| formula | symmetry | system | theory | result |
|---|---|---|---|---|
| V9CN8 | P-6m2 | - | r²SCAN | incompressibility 350 GPa |
| pyrochlore Ca2Ta2O7 | - | - | HSE | theoretical minimum vertical gap between the valence and conduction bands 3.79 eV |
| 15R-ZnS | R3m, #160 | - | r²SCAN | total magnetic moment per atom 0.0 μB per atom |
| orthorhombic RaIn4Se7 | Pmn2_1, #31 | temperature: 300 | Boltzmann equation in r2SCAN | isotropic average of the lattice thermal conductivity tensor at room temperature (Boltzmann transport, r2SCAN meta-GGA) 0.39 W/m·K; smallest principal value of the lattice thermal conductivity tensor at room temperature from the Boltzmann transport equation with r²SCAN 0.31 W/m·K; κL,max/κL,min at room temperature (r2SCAN, BTE) 1.41; mean relative phonon linewidth at room temperature (r2SCAN) 3.7 %; wave-like tunneling fraction of the lattice thermal conductivity at room temperature calculated with r2SCAN 32 % |
| monoclinic K2In2BiSb | Cm, #8 | - | r2SCAN+rVV10 | theoretical energy band gap 0.0 eV |
| trigonal Mg2ZnSbAs | P3m1, #156 | temperature: 300, bands: hse06, carriers: electrons, doping: 19 | strained cells' stresses (r2SCAN) | longitudinal modulus CL as entered in AMSET 94 GPa |
| monoclinic ZnGa7 | Pm, #6 | spin-orbit: if heavy | r²SCAN | logarithmic moment ω_log of the Eliashberg spectral function at the r2SCAN level, after any spin-orbit correction 12.8 meV; intrinsic London penetration depth from r²SCAN, with any correction for spin-orbit coupling 45 nm; r2SCAN superconducting coherence length in the clean limit, including any spin-orbit correction 4478 nm; product λ⟨ω²⟩ of EPC constant and mean square phonon frequency in r2SCAN, with any SOC correction 103 meV² |
| C15 MgCu2 | - | wavelength: 800, thickness: 10 | GGA-PBEsol | minimum plasma frequency over polarization directions 7.44 eV; ratio of the two largest principal plasma energies (smaller/larger) 1; spectral reflectance at 800 nm 90 %; −ε1/ε2 at 800 nm 3.88; lightness L* 89; a* 1 |
| orthorhombic Cs2SnO3 | Cmcm, #63 | - | r²SCAN | total magnetic moment per atom 0.0 μB per atom |
| Ge3SiO8 | P3221 | - | r²SCAN | BTE-calculated LTC along the a axis at room temperature using r2SCAN 3.49 W/m·K; κL along b at room temperature (r2SCAN, phonon BTE) 3.49 W/m·K; c-axis lattice thermal conductivity at room temperature from the Boltzmann transport equation with r2SCAN 8.57 W/m·K; thermal-conductivity-weighted median phonon mean free path at room temperature from r2SCAN BTE calculations 54.7 nm; κL (avg., isotopically pure, 300 K, r2SCAN-BTE) 5.27 W/m·K; τ_4ph⁻¹/τ_tot⁻¹ for heat-carrying modes (r2SCAN-BTE, T = 300 K) 25.1 % |
| orthorhombic Ra3Sn(011) | Pnma, #62 | - | r²SCAN | specific surface energy 0.4 J m⁻² |
| rhombohedral NaBaTiNbO6 | R3m, #160 | - | HSE | total magnetic moment per atom 0.0 μB per atom |